DFT results

O at the Σ5 (310)[001] symmetric tilt grain boundary in fcc Al, one solute atom per 1.01 nm²
functional: DFT (PBEsol)
remark: the same calculation in r2SCAN missed its lab check
energy change on moving the solute from an interstitial site in bulk Al to the most stable segregation site: -0.13 eV

H at the Al/TiN coincidence phase boundary with (111) planes facing each other and Ti-terminated TiN, solute coverage 1 atom per 0.90 nm², 13:12 coincidence cell, 16.1° rotation, TiN strained -1.7% and -1.7%
functional: DFT (r2SCAN)
remark: not checked against measurements; an idealized interface, with no sites tried inside the TiN
energy change on moving the solute from an interstitial site in bulk Al to the most stable segregation site: -0.73 eV